DFT results

formula & space group & case & theory & result \\
\hline
Ba$_{2}$SrAs$_{4}$ & Fdd2 & nitrogen at the arsenic position, Wyckoff position 16b at (0.09, 0.33, 1.0) & r²SCAN+rVV10 with HSE06 band edges & (+/0) defect level above the top of the valence band 0.29 eV; (+/0) defect level below the bottom of the conduction band 0.89 eV \\
TiGe$_{2}$O$_{6}$ & C2/c & aluminum at the titanium position & r²SCAN with HSE06 band edges & (0/−) defect level above the top of the valence band 1.71 eV; (0/−) defect level below the bottom of the conduction band 3.42 eV \\